Simulation summary

| Compound | Symmetry | Case | Functional | Remark | Result |
|---|---|---|---|---|---|
| 5-atom Pd cluster on a single sheet of h-BN | - | no chemical reaction with the support | r²SCAN+rVV10 | this method missed its lab check; a much lower form may have been missed; the flat form may be barely stable, or a saddle | energy of the heaped or upright form less the flat-lying form -1.98 eV |
| oxygen interstitial impurity at the Σ75 asymmetric boundary in bcc tungsten ((3 -4 0)/(2 -11 10), 52.2° misorientation) | - | site at rank 2 of 117 in descending stability according to a machine-learned interatomic potential, solute atoms per area 0.66 nm⁻² | RPBE | not checked against measurements | impurity segregation energy from the most stable site in the tungsten bulk (negative if the impurity is bound) -3.07 eV |
| the aqueous equilibrium [WO(O2)2(OH)2]²⁻ + H2O2 ⇌ [WO(O2)3]²⁻ + 2 H2O | - | ligand, in any protonation state: peroxide | DLPNO-CCSD(T)/CBS//B3LYP-D4 plus ωB97M-V/SMD solvation with no outer waters | not checked against measurements, and ωB97M-V/SMD's mean absolute error on binding constants is 8.1 log units | logarithmic equilibrium constant log K at 25 °C 7.3 |
| ReCl3⁺ + Cl + 2e⁻ channel in electron ionization of gaseous ReCl4 | - | - | ωB97M-V//ωB97X-D3(BJ) | not checked against measurements | E_th (thermochemical, 0 K) 11.53 eV |
| corundum (aluminum oxide) | - | migration of the calcium interstitial, path: the lowest for long-range travel, charge +2 | HSE06 | not checked against measurements | minimum eigenvalue of ΔP_ij = P_ij(saddle) − ⟨P_ij(ground state)⟩, averaged over orientations, P being the elastic dipole tensor (positive for expansion) -11.4 eV; intermediate principal component of the activation elastic dipole, saddle point minus orientation-averaged ground state (positive if it expands the crystal) -1.4 eV; ΔP_max, largest principal elastic dipole of the transition state after subtracting the orientation-averaged ground-state dipole (positive for dilatation of the crystal) 44.0 eV |
| gaseous HfCl3(StBu)⁺ | - | doublet, cation of: (tert-butanethiolato)trichlorohafnium | ωB97X-D3(BJ) | - | shortest distance from the central hafnium atom to a ligand chlorine atom 2.276 Å; longest Hf(center)–Cl(ligand) distance 2.291 Å; Hf–S separation 2.593 Å; smallest Cl–Hf–Cl bond angle 112 deg; largest Cl–Hf–Cl bond angle 116 deg; narrowest Cl–Hf–S angle 99 deg |
| gold (Au) | Fm-3m | glide on (111) with slip vector 1/6[11-2] | LDA on r²SCAN geometries | not checked against measurements | γ_us (normal relaxation only) 92.7 mJ/m²; γ-surface energy at the full slip vector, atoms relaxed only perpendicular to the slip plane 32.0 mJ/m² |
| amorphous InGaO_x (In/Ga = 1/1) | - | O atom (bonded to 2 In and 1 Ga at 1.83 to 2.12 Å) (the higher in coupling of 2 such), quenched sample no. 4, free of defects | LAK on r²SCAN geometries | such values missed their lab check; a learned potential made the glass | electric quadrupole coupling constant C_Q of the O-17 nucleus 4.63 MHz |